Calculated properties

compound; space group; case; functional; remark; result
Ruddlesden–Popper Cs2SnI2Cl2; I4/mmm, No. 139; holes in the valence band; HSE06 with spin–orbit coupling; -; "thermopower at 300 K for a doping level of 1e+18 cm⁻³ 429 uV/K; thermopower at 300 K for a doping level of 1e+19 cm⁻³ 232 uV/K; thermopower at 300 K for a doping level of 1e+20 cm⁻³ 56 uV/K"
tetragonal Mg2CdZnSe4; I-42m, No. 121; holes in the valence band; HSE06 with spin–orbit coupling; -; "thermopower at 300 K for a doping level of 1e+18 cm⁻³ 545 uV/K; thermopower at 300 K for a doping level of 1e+19 cm⁻³ 349 uV/K; thermopower at 300 K for a doping level of 1e+20 cm⁻³ 167 uV/K; thermopower at 300 K for a doping level of 1e+21 cm⁻³ 56 uV/K"
monoclinic Sn3Se2S2; C2/m, No. 12; conduction-band electrons; r2SCAN with spin–orbit coupling; The undoped crystal's own electrons and holes change the coefficient by 10 μV/K or more up to 10¹⁸ per cm³ at 600 K and up to 10¹⁹ at 900 K, and the second set's often at heavier doping and lower temperature too. Those values hang on the gap, and on giving electrons and holes the same relaxation time. r2SCAN usually makes a gap too narrow. HSE06 gives these bands a gap of 0.94 eV; "thermopower at 300 K for a doping level of 1e+18 cm⁻³ -419 uV/K; thermopower at 300 K for a doping level of 1e+19 cm⁻³ -226 uV/K; thermopower at 300 K for a doping level of 1e+20 cm⁻³ -71 uV/K; thermopower at 300 K for a doping level of 1e+21 cm⁻³ -42 uV/K"
CaF2; Fm-3m; holes; r2SCAN with spin–orbit coupling; -; "thermopower at 300 K for a doping level of 1e+18 cm⁻³ 752 uV/K; thermopower at 300 K for a doping level of 1e+19 cm⁻³ 554 uV/K; thermopower at 300 K for a doping level of 1e+20 cm⁻³ 357 uV/K; thermopower at 300 K for a doping level of 1e+21 cm⁻³ 173 uV/K"
tetragonal Tl2HgSnSe4; I-42m, No. 121; conduction-band electrons; r2SCAN with spin–orbit coupling; The undoped crystal's own electrons and holes change the coefficient by 10 μV/K or more up to 10¹⁸ per cm³ at 900 K, and the second set's often at heavier doping and lower temperature too. Those values hang on the gap, and on giving electrons and holes the same relaxation time. r2SCAN usually makes a gap too narrow. HSE06 gives these bands a gap of 0.91 eV; "thermopower at 300 K for a doping level of 1e+18 cm⁻³ -512 uV/K; thermopower at 300 K for a doping level of 1e+19 cm⁻³ -316 uV/K; thermopower at 300 K for a doping level of 1e+20 cm⁻³ -137 uV/K; thermopower at 300 K for a doping level of 1e+21 cm⁻³ -37 uV/K"
tetragonal WO3 (tungsten(VI) oxide); P-42_1m, No. 113; holes in the valence band; HSE06 with spin–orbit coupling; -; "thermopower at 300 K for a doping level of 1e+18 cm⁻³ 662 uV/K; thermopower at 300 K for a doping level of 1e+19 cm⁻³ 463 uV/K; thermopower at 300 K for a doping level of 1e+20 cm⁻³ 265 uV/K; thermopower at 300 K for a doping level of 1e+21 cm⁻³ 79 uV/K"
monoclinic Ca5Si2N6; C2/c, No. 15; conduction-band electrons; r2SCAN with spin–orbit coupling; -; "thermopower at 300 K for a doping level of 1e+18 cm⁻³ -406 uV/K; thermopower at 300 K for a doping level of 1e+19 cm⁻³ -216 uV/K; thermopower at 300 K for a doping level of 1e+20 cm⁻³ -91 uV/K; thermopower at 300 K for a doping level of 1e+21 cm⁻³ -42 uV/K"
tetragonal Mg3PN; P4/mbm, No. 127; conduction-band electrons; HSE06 with spin–orbit coupling; -; "thermopower at 300 K for a doping level of 1e+18 cm⁻³ -423 uV/K; thermopower at 300 K for a doping level of 1e+19 cm⁻³ -233 uV/K; thermopower at 300 K for a doping level of 1e+20 cm⁻³ -84 uV/K; thermopower at 300 K for a doping level of 1e+21 cm⁻³ -31 uV/K"